bare WC(0001), ending in W, ordered monolayer of the phosphonic acid C12H27O3P (R-PO(OH)2 → RPO3H* + ½ H2, R = dodecyl), 4.55 molecules per nm², 1 per cell by r²SCAN+rVV10 on rev-vdW-DF2 geometries (remark: not checked against measurements) => grafting energy per molecule from the vapour onto the ungrafted surface (favourable when negative) -3.96 eV, surface work function prior to functionalisation 5.15 eV
unpassivated (10-10) face of wurtzite ZnO, ordered monolayer of the phosphonic acid C11H26NO3P (R-PO(OH)2 → RPO3H* + H*, R = 11-aminoundecyl, H* on a surface anion), 2.39 molecules per nm², 2 per cell by optB88-vdW on rev-vdW-DF2 geometries (remark: not checked against measurements; protons moved, so the layer isn't quite the equation's product) => grafting energy per molecule from the vapour onto the ungrafted surface (favourable when negative) -4.54 eV
pristine (101) face of TiO<sub>2</sub> in the anatase structure, ordered monolayer of the sulfonic acid C10H5F17O3S (R-SO3H → RSO3* + H*, R = 1H,1H,2H,2H-perfluorodecyl, H* on a surface anion), 2.07 molecules per nm², 2 per cell by r²SCAN+rVV10 on rev-vdW-DF2 geometries (remark: not checked against measurements) => grafting energy per molecule from the vapour onto the ungrafted surface (favourable when negative) -2.79 eV
hydroxylated monoclinic-phase HfO<sub>2</sub> (-111) bearing 2.3/nm² terminal OH and 2.3/nm² bridging OH, ordered monolayer of the silanetriol C18H40O3Si (O-H* + R-Si(OH)3 → O-Si(OH)2R* + H2O, R = octadecyl), 4.58 molecules per nm², 2 per cell by optB88-vdW on rev-vdW-DF2 geometries (remark: not checked against measurements; the silanes aren't cross-linked) => grafting energy per molecule from the vapour onto the ungrafted surface (favourable when negative) -3.10 eV